tetragonal RhCo4Al5 (P4/mmm), substitutional Ir on the Rh site (IrRh), 1/4 substitution by r2SCAN meta-GGA (remark: doubtful) => substitution energy -0.26 eV
trigonal W3VS4Te4 (P3m1), substitutional As on the Te site (As_{Te}) (site 2 of 4), 1/16 substitution by r2SCAN+D3(BJ) => substitution energy 0.35 eV
orthorhombic Y2ZnAl (Amm2), substitutional Li on the Zn site (LiZn), 1/6 substitution by PET-OMAD-S (machine-learned potential) => substitution energy 1.03 eV
monoclinic HfSn3S2Se6 (P2/m), substitutional Cl on the S site (ClS), 1/4 substitution by MS-B86bl (remark: doubtful: it includes the strain energy of another functional's geometry) => substitution energy -0.47 eV
tetragonal ScRhAu2 (P4/mmm), substitutional Lu on the Sc site (LuSc), 1/8 substitution by r2SCAN-L (remark: doubtful: it includes the strain energy of another functional's geometry) => substitution energy -0.10 eV
trigonal Sn3SeTe2 (P-3m1), substitutional As on the Se site (AsSe), 1/4 substitution by MACE-MPA-0 (machine-learned potential) => substitution energy 0.88 eV
tetragonal Rb2AgBiCl6 (I4/m), substitutional O on the Cl site (OCl) (4-fold site), 1/18 substitution by MACE-MPA-0+D3(BJ) (machine-learned potential) => substitution energy 1.05 eV
orthorhombic Sr2Rh5Sb4 (Fmmm), substitutional Bi on the Sb site (BiSb), 1/12 substitution by r2SCAN+SOC (remark: doubtful: it includes the strain energy of another functional's geometry) => substitution energy 0.93 eV
monoclinic Ag2HgGeS3Te (Cm), substitutional P on the Te site (PTe), 1/4 substitution by r2SCAN+D3(BJ) (remark: doubtful: it includes the strain energy of another functional's geometry) => substitution energy 0.80 eV
orthorhombic Ag3PSe4 (Pmn21), substitutional In on the Ag site (InAg) (site 2 of 2), 1/12 substitution by r2SCAN+rVV10 (remark: doubtful: it includes the strain energy of another functional's geometry) => substitution energy 0.19 eV
orthorhombic HgZn3SeTe3 (Amm2), substitutional Ga on the Zn site (GaZn) (next to 1 Se and 3 Te), 1/12 substitution by MACE-MPA-0+D3(BJ) (machine-learned potential) => substitution energy 0.54 eV
monoclinic InGa4Al3As8 (Pm), substitutional Hg on the Al site (HgAl) (site 1 of 3), 1/6 substitution by HSE06 hybrid DFT => substitution energy 2.18 eV
orthorhombic CaCu2O3 (Pmmn), substitutional Pd on the Cu site (PdCu), 1/16 substitution by DFT (PBEsol) => substitution energy 0.51 eV
monoclinic Bi2Si2O7 (C2/m), substitutional In on the Si site (InSi), 1/6 substitution by HSE06 hybrid DFT (remark: doubtful: a missing or small moment may come from starting with too little spin, or none) => substitution energy 6.68 eV
hexagonal Fe3Ni13 (P-6m2), substitutional Pd on the Ni site (PdNi) (next to 12 Ni), 1/39 substitution by r2SCAN meta-GGA (remark: doubtful: it includes the strain energy of another functional's geometry) => substitution energy 0.17 eV
cubic V6AlSn (Pm-3), substitutional Cd on the Al site (Cd_{Al}), 1/4 substitution by rMS-RPBEl (remark: doubtful: it includes the strain energy of another functional's geometry) => substitution energy 1.27 eV
monoclinic SnGe5Te6 (Pm), substitutional Sb on the Ge site (SbGe) (site 3 of 3), 1/10 substitution by SOGGA11 (remark: doubtful: it includes the strain energy of another functional's geometry) => substitution energy 0.43 eV
trigonal V3CoNi2Si3 (P3m1), substitutional Ga on the Si site (Ga_{Si}) (site 2 of 3), 1/12 substitution by MACE-MPA-0 (machine-learned potential) => substitution energy 0.58 eV
rhombohedral CdCN2 (R-3m), substitutional Zn on the Cd site (ZnCd), 1/8 substitution by r2SCAN+SOC (remark: doubtful: it includes the strain energy of another functional's geometry) => substitution energy -0.09 eV
K2BaThS4 (P2/m), Br substituting for S (next to 2 Ba, 3 K and 1 Th), 1 in 16 by DFT (PBEsol) => substitution energy 0.49 eV
Cu3AsS4 (Pmn21), Se substituting for As, 1 in 4 by MACE-MPA-0 (machine-learned potential) => substitution energy 1.11 eV
ScNi2Al (Fm-3m), Zn substituting for Ni, 1 in 16 by HSE06 hybrid DFT => substitution energy 0.63 eV
cubic Cs2SiH6 (Fm-3m), substitutional Ga on the Si site (GaSi), 1/8 substitution by r2SCAN meta-GGA (remark: doubtful) => substitution energy 2.67 eV
orthorhombic Sr4Mg3 (Cmmm), substitutional Cu on the Mg site (CuMg), 1/12 substitution by HSE06 hybrid DFT => substitution energy 0.63 eV